rVV10 predicts that Si8H19AlCl2N2 in P2_1, No. 4 has a hole effective mass (harmonic mean over directions) of 2.296 m_e.

rVV10 gives C10H6Te2 in P-1, No. 2 a hole effective mass (harmonic mean over directions) of 1.516 m_e.

optPBE-vdW gives K3AsP2 in C2/c, No. 15 (remark: doubtful) a hole effective mass (harmonic mean over directions) of 2.644 m_e.

DFT (r2SCAN) gives YSc4InN6 in P3m1 a hole effective mass (harmonic mean over directions) of 0.413 m_e, a VRH shear modulus G of 135.6 GPa, a polycrystalline Young's modulus (Hill) of 331.6 GPa, an elastic constant C11 of 398.4 GPa and an elastic constant C12 of 108.0 GPa.

mBJ gives KYHfTiO6 in F-43m, No. 216 (external pressure of 2 GPa) a hole effective mass (harmonic mean over directions) of 1.394 m_e.

TASK gives Ge6SnSi3C6 in Pm, No. 6 (under biaxial strain of +2% in the (001) plane) a hole effective mass (harmonic mean over directions) of 0.348 m_e.

GFN1-xTB (tight binding) gives Cu4CdHgCl8 (copper cadmium mercury chloride) in Amm2, No. 38 (remark: doubtful) a hole effective mass (harmonic mean over directions) of 4.691 m_e.

optPBE-vdW predicts that brookite TiO2 in Pbca, No. 61 ([001]–[100] shear strain: +5.4%) has a hole effective mass (harmonic mean over directions) of 1.564 m_e. Measurements on unstrained TiO2 (anatase, I41/amd) find a hole mass of 0.8 m_e (298 K).